Simulation summary

When P incorporated on the Si sublattice in α-quartz silica (space group P3221) (μ_tot(q = 0) = 1 μB, μ_tot(q = -1) = 0 μB, q = 0 in a metastable atomic configuration) is calculated with HISS (remark: one charge is never the lowest (negative U); this method missed its lab check), the trap level E_t − E_v (0/−1) is 6.18 eV and the trap depth E_c − E_t (0/−1) is 2.79 eV. We ran r²SCAN with HSE06 band edges + a hydrogenic model with r²SCAN's band mass on Sn incorporated on the B sublattice in zinc-blende boron phosphide (space group F-43m) (remark: this method missed its lab check) and found that its trap level E_t − E_v (+1/0) is 1.91 eV and its trap depth E_c − E_t (+1/0) is 0.06 eV. We ran HSE06 on Mg incorporated on the Al sublattice in theta-alumina (ground-state structure at each charge state q) (remark: not checked against measurements) and found that its trap level E_t − E_v (+1/0) is 0.18 eV, its shift per unit pressure of the (+1/0) defect level measured from the valence band edge, E_T − E_V is -8 meV/GPa and its pressure coefficient of the (+1/0) transition level relative to the conduction band, as depth below the CBM is 54 meV/GPa. When free-standing ML MoSi2N4 with Si incorporated on an interior N lattice site is calculated with HSE06 (remark: the same atoms are lower as another defect; such values missed their lab check), the trap level E_t − E_v (0/−1) is 0.70 eV, the trap depth E_c − E_t (0/−1) is 1.58 eV and the (0/-1) charge transition level relative to the vacuum level is -5.09 eV. We ran G0W0@r²SCAN + r²SCAN relaxation energies on the Co interstitial in tetragonal lead titanate (space group P4mm) (remark: a lower state may be missing; less sure for a partly filled d or f shell; the host's gap is unsure; a doubtful quasiparticle; not converged with the cell's size; not checked against measurements) and found that its trap level E_t − E_v (+2/+1) is 1.95 eV. We ran dielectric-dependent range-separated hybrid r²SCAN on an adatom of Au on free-standing pentagonal monolayer PdSe2 (remark: such values missed their lab check) and found that its trap level E_t − E_v (+1/0) is 0.58 eV, its trap depth E_c − E_t (+1/0) is 2.22 eV, its (+1/0) charge transition level relative to the vacuum level is -5.72 eV, its trap level E_t − E_v (0/−1) is 1.62 eV, its trap depth E_c − E_t (0/−1) is 1.19 eV and its (0/-1) charge transition level relative to the vacuum level is -4.68 eV. We ran dielectric-dependent range-separated hybrid r²SCAN on H/arsenene (adatom on a free-standing β-phase monolayer) (remark: such values missed their lab check) and found that its trap level E_t − E_v (+1/0) is 1.28 eV, its trap depth E_c − E_t (+1/0) is 1.81 eV, its (+1/0) charge transition level relative to the vacuum level is -5.02 eV, its trap level E_t − E_v (0/−1) is 2.15 eV, its trap depth E_c − E_t (0/−1) is 0.94 eV and its (0/-1) charge transition level relative to the vacuum level is -4.15 eV. We ran DD-RSH-CAM on C on S's site in 1T-HfS2 (space group P-3m1) and found that its trap level E_t − E_v (0/−2) is 0.94 eV and its trap depth E_c − E_t (0/−2) is 1.10 eV. We ran HISS on Na incorporated on the Ga sublattice in wurtzite gallium nitride (space group P63mc) (spin-polarized, total moment 1 μB at charge state -1 and 0 μB at charge state -2) (remark: this method missed its lab check) and found that its trap level E_t − E_v (−1/−2) is 1.66 eV and its trap depth E_c − E_t (−1/−2) is 2.40 eV. We ran r²SCAN with HSE06 band edges on the C interstitial in ferroelectric orthorhombic hafnium oxide (remark: a lower state may be missing; an unsure finite-size correction; the host's gap may be too narrow) and found that its trap level E_t − E_v (+4/+2) is 2.44 eV and its trap depth E_c − E_t (+4/+2) is 3.65 eV. When Te-substitutional Sn in freestanding ML 2H-MoTe2 is calculated with HSE06 (remark: the defect holds the carrier little better than the perfect sheet does; such values missed their lab check), the trap level E_t − E_v (−1/−2) is 1.64 eV, the trap depth E_c − E_t (−1/−2) is -0.07 eV and the (-1/-2) charge transition level relative to the vacuum level is -3.58 eV. We ran DD-RSH-CAM on Ru incorporated on the Cd sublattice in greenockite (cadmium sulfide) (remark: less sure for a partly filled d or f shell; a charge may not be stable) and found that its trap level E_t − E_v (+2/+1) is 0.87 eV, its trap depth E_c − E_t (+2/+1) is 1.94 eV, its trap level E_t − E_v (+1/0) is 0.89 eV and its trap depth E_c − E_t (+1/0) is 1.92 eV. When Hf on Ga's site in CuAu-ordered GaAlAs2 (space group P-4m2) (an ordered alloy) is calculated with HSE06 (remark: spin-orbit coupling matters here, and is left out; less sure for a partly filled d or f shell; this method missed its lab check), the trap level E_t − E_v (+1/0) is 1.46 eV and the trap depth E_c − E_t (+1/0) is 0.39 eV. When Gd incorporated on the Hf sublattice in HfZrO4 (HZO) (space group Cmmm) is calculated with DD-RSH-CAM (remark: a lower state may be missing; this method missed its lab check; 4f levels left out), the trap level E_t − E_v (0/−1) is 1.34 eV and the trap depth E_c − E_t (0/−1) is 5.11 eV. When Sb incorporated on the Zn sublattice in zinc-blende ZnSe is calculated with G0W0@r²SCAN + r²SCAN relaxation energies (remark: the host's gap may be too narrow; not converged with the cell's size; not checked against measurements), the trap level E_t − E_v (+2/+1) is 0.52 eV and the trap level E_t − E_v (+1/0) is 2.07 eV. When As incorporated on the Si sublattice in hexagonal molybdenum disilicide is calculated with DD-RSH-CAM + a hydrogenic model with r²SCAN's band mass (remark: an unsure finite-size correction; this method missed its lab check), the trap level E_t − E_v (+1/0) is 0.36 eV and the trap depth E_c − E_t (+1/0) is 0.00 eV. When the Mg interstitial in c-silicon is calculated with HSE06 (remark: a lower state may be missing; a less sure level; may be too deep; this method missed its lab check), the trap level E_t − E_v (+2/+1) is 0.78 eV and the trap depth E_c − E_t (+2/+1) is 0.36 eV. When Si (Fd-3m) is measured, the defect level below the conduction band is 108 meV (single crystal, for Mg, interstitial double donor, neutral Mg0 (0/+), optical absorption) and the defect level below the conduction band is 0.11 eV (for Mg, interstitial Mg, double donor, first donor level, absorption and ESR). We ran HSE06 on Al on Sc's site in cubic Sc2O3 (space group Ia-3) (on the 8a site with 6 O neighbours at a mean 2.12 Å) (remark: the carriers may be the host's own; a charge may not be stable; the host's gap may be too narrow) and found that its trap level E_t − E_v (+2/0) is 0.52 eV and its trap depth E_c − E_t (+2/0) is 5.20 eV. When Be on Ga's site in ZnInGaO4 (space group R3m) is calculated with DD-RSH-CAM (remark: the carriers may be the host's own; a charge may not be stable; the host's gap may be too wide; this method missed its lab check), the trap level E_t − E_v (+1/0) is 1.76 eV and the trap depth E_c − E_t (+1/0) is 2.70 eV. When Zr substitution at W paired with a neighbouring H adatom, free-standing 2D 2H-WS2 is calculated with HSE06 (remark: the same atoms are lower as another defect; such values missed their lab check), the trap level E_t − E_v (0/−1) is 0.82 eV, the trap depth E_c − E_t (0/−1) is 1.54 eV and the (0/-1) charge transition level relative to the vacuum level is -5.29 eV. We ran r²SCAN+rVV10 on interstitial S inside the layer of free-standing monolayer GaS (remark: such values missed their lab check) and found that its trap level E_t − E_v (0/−1) is 3.06 eV, its trap depth E_c − E_t (0/−1) is -0.25 eV, its (0/-1) charge transition level relative to the vacuum level is -3.44 eV, its trap level E_t − E_v (+2/0) is -0.41 eV, its trap depth E_c − E_t (+2/0) is 3.21 eV and its (+2/0) charge transition level relative to the vacuum level is -6.90 eV. When an extra Ga atom in porous organosilicate glass (SiCOH) with two methyl groups to three Si (mean over cells' lowest sites) is calculated with r2SCAN (remark: not checked against measurements; the glass is a bond-switching model), the trap level E_t − E_v (+1/0) is 4.15 eV. We ran r2SCAN on interstitial O in amorphous In-Zn oxide (In:Zn = 2:1) (at a site where it rests at charge 0 as a peroxide ion, with O bonded to In at 2.07 Å, In at 2.37 Å, and O bonded to Zn at 2.02 Å, In at 2.26 Å, In at 2.28 Å) (remark: a learned potential made the glass; not checked against measurements, and a related check on crystals missed; one site in one model; includes a lasting rearrangement of the glass) and found that its trap level E_t − E_v (0/−2) is 0.15 eV. When interstitial C in rhombohedral BaTiO3 (space group R3m) is calculated with G0W0@r²SCAN + r²SCAN relaxation energies (remark: a lower state may be missing; the host's gap is unsure; not converged with the cell's size; not checked against measurements), the trap level E_t − E_v (−1/−2) is 3.55 eV.